DFT (PBEsol) gives the band of the symmetric W-F stretch of F bonded to W (one mode per cell) at the reacting site after the step WF5* → WF4* + F* (earlier: WF6 dissociates at its bond to F) on Ru(0001) with no preadsorbed species (1.0 nm² cell) (remark: not checked against measurements; the product may have lower forms) an infrared intensity (per cell, field normal to the surface) of 57 km/mol.
rev-vdW-DF2 gives the band of the antisymmetric C-H stretch of CH3 bonded to N (the lower in wavenumber of 2 such; 7 modes per cell) at the reacting site before the step O-Mo(NMe2)3* → O-MoH(NMe2)2* + MeN=CH2 (earlier: Mo(NMe2)4 binds at O-H and loses NMe2 as HNMe2) on hydroxylated α-cristobalite SiO2(101) (single silanols, 4.9 OH/nm²) (1.6 nm² cell) (remark: not checked against measurements) an infrared intensity (per cell, field normal to the surface) of 62 km/mol.
r2SCAN+rVV10 gives the band of the symmetric N-C stretch of CH3 bonded to N (3 modes per cell) at the reacting site after the step Ge-H* + Hf(NMe2)4 → Ge-Hf(NMe2)3* + HNMe2 on Ge(111) slab with a single H atom adsorbed on every top-layer atom (1.2 nm² cell) (remark: not checked against measurements; the product may have lower forms) an infrared intensity (per cell, field normal to the surface) of 9.9 km/mol.
r2SCAN+rVV10 gives the band of the twist of CH2 bonded to C and Ru (mixed with the rock of CH2 bonded to C and Ru; the higher in wavenumber of 2 such; one mode per cell) at the reacting site after the step Ru(dmbd)(CO)3 → Ru(dmbd)(CO)2* + CO (dmbd = 2,3-dimethylbutadiene) on β-Si3N4(0001) with 6.0 NH2 and 6.0 NH per nm² (1.5 nm² cell) (remark: not checked against measurements; the product may have lower forms) an infrared intensity (per cell, field normal to the surface) of 0.5 km/mol.